First-principles data

ZrTa2AlC2 (zirconium tantalum aluminum carbide) (No. 194), (10-10) surface, slab: large
functional: RPBE
RPBE adsorption energy of F: -1.62 eV

Zr2InC MAX phase (P63/mmc), (0001) surface, slab: large
functional: RPBE
RPBE adsorption energy of F: -2.764 eV

Ti7MoN8 (Fm-3m), (100) surface, slab: large
functional: RPBE
RPBE adsorption energy of F: -1.341 eV

Hf4GeSb7 (No. 6), (001) surface, slab: large
functional: RPBE
RPBE adsorption energy of F: -2.123 eV

HfIrGe (hafnium iridium germanide) (No. 62), (210) surface, slab: large
functional: RPBE
RPBE adsorption energy of F: -1.597 eV

HfZrNiP (P21/m), (012) surface, slab: large
functional: RPBE
RPBE adsorption energy of F: -2.005 eV

Ti5CN4 (No. 166), (10-110) surface, slab: large
functional: RPBE
RPBE adsorption energy of F: -1.43 eV

Pt-Zn-Al compound Pt5ZnAl2 (No. 65), (221) surface, slab: large
functional: RPBE
RPBE adsorption energy of F: -0.842 eV

orthorhombic Cu3Ge, (001) surface, slab: large
functional: RPBE
RPBE adsorption energy of F: -0.084 eV

Cu7Ge3 (copper germanide) (No. 12), (11-2) surface, slab: large
functional: RPBE
RPBE adsorption energy of F: -0.21 eV

LaNi2SnSb (P4/nmm), (112) surface, slab: large
functional: RPBE
RPBE adsorption energy of F: -1.49 eV

MgHf4N5 (magnesium hafnium nitride) (No. 87), (001) surface, slab: large
functional: RPBE
RPBE adsorption energy of F: -2.38 eV

Hf4N5 (I4/m), (001) surface, slab: large
functional: RPBE
RPBE adsorption energy of F: -1.95 eV